DFT results

[DFT-PBEsol] IrPd2Al4 (space group Cmmm): formation energy = -0.80 eV/atom
[MACE-MPA-0 (machine-learned potential)] PbSe2 (space group Pa-3): volume = 32.0 Å³/atom
[r2SCAN+SOC] La5YAu4Cd2 (space group I4mm): volume = 27.2 Å³/atom
[DFT-PBEsol] Sc2AsTe (space group P6_3/mmc): density of states within about 0.2 eV of the Fermi level = 0.515 states/eV per atom
[DFT-PBEsol] MgAlGaSnAs4 (space group I-4): formation energy = -0.31 eV/atom
[MS2] BaO (space group P6_3/mmc): calculated band gap = 2.45 eV [observed: BaO (Fm-3m): band gap = 3.8 eV]
[MEAM (force field)] V2Ni (space group Fmmm), +2% biaxial strain in the (010) plane, other dimensions held (remark: doubtful: it relaxed to a cell whose proportions differ from the given one's by over 8%): energy relative to the unstrained cell = 13.68 meV/atom, mean in-plane stress, positive in tension = 8.120 GPa
[HSE06+D3] HgB2C8N8 (space group P-3m1), +1.5% biaxial strain in the (0001) plane: calculated smallest direct gap = 6.559 eV, energy relative to the unstrained cell = 0.618 meV/atom, mean in-plane stress, positive in tension = 0.632 GPa
[DFT-PBEsol] SrHSI (space group P6_3mc): electron effective mass = 0.61 m_e
[DFT-PBEsol] Cd6HfO8 (space group Fm-3m): bulk modulus = 126 GPa
[PBEsol+DMFT] Ni5AlAs (space group P4/mmm): largest lasting moment of a d shell in the paramagnet = 0.018 μB, largest instantaneous moment of a d shell = 0.990 μB, mass enhancement of the quasiparticles = 1.340
[r2SCAN+D3(BJ)] InGaSSe (space group P6_3mc): lowest optical phonon at the zone centre (negative if imaginary) = 18.18 cm⁻¹
[DFT-PBEsol] B2 AuZn (space group Pm-3m): density of states within about 0.2 eV of the Fermi level = 0.233 states/eV per atom, mean Fermi velocity = 15.22 10⁵ m/s
[HSEsol] Ca2Y2AgAuTe6 (space group Amm2), +2% biaxial strain in the (001) plane, other dimensions held: calculated smallest direct gap = 1.550 eV
[DFT-r2SCAN] YWO4 (space group C2/c): mean distance from W to its 6 nearest neighbours = 2.003 Å
[PET-MAD-S 1.6 (machine-learned potential)] Mg3Pt3Ge (space group R-3m): bulk modulus = 110 GPa
[PET-MAD-S 1.6 (machine-learned potential)] Ti2CSi (space group Imm2): lowest optical phonon at the zone centre (negative if imaginary) = 234.1 cm⁻¹
[BEEF-vdW] Y2La2O (space group P4/mmm): volume = 26.5 Å³/atom
[DFT-PBEsol] Ga3AlSbAs3 (space group Pm): shear modulus (Hill average) = 37.73 GPa, Young's modulus (Hill average) = 94.77 GPa, highest zone-centre vibration of the computed cell = 335.3 cm⁻¹, energy of mixing from Ga3AlAs4 and Ga3AlSb4 in the Pm structure = 13.38 meV/atom, Poisson's ratio (Hill average) = 0.256, Vickers hardness (empirical estimate) = 5.697 GPa
[DFT-PBEsol] LaZrNi2 (space group Amm2): formation energy = -0.27 eV/atom
[DFT-r2SCAN] WMo2 (space group Fd-3m): volume = 16.1 Å³/atom
[DFT-PBEsol] Ca2ZnNi2 (space group Immm), +0.8% biaxial strain in the (100) plane: volume = 18.6 Å³/atom
[DFT-PBEsol] La2C (space group P-3m1), on the lattice of Y2C: resistivity from phonons at 300 K (in the basal plane) = 64.87 μΩ cm, resistivity from phonons at 300 K (along c) = 49.70 μΩ cm, electron-phonon coupling constant λ = 0.493, electrons' mean free path at 300 K = 4.298 nm
[DFT-PBEsol] WAs2 (space group C2/m), +1% uniaxial strain along [010] (remark: without LO-TO splitting): highest zone-center phonon = 295 cm-1